Calculated properties

| Crystal | Space group | Theory | Remark | Enthalpy of mixing ΔH_mix from the Immm end members Mg6SiGe2 and Mg6SiSn2 [meV atom⁻¹] |
|---|---|---|---|---|
| Mg6SiSnGe | No. 44 | LAK | doubtful: it includes the strain energy of another functional's geometry | 10.02 |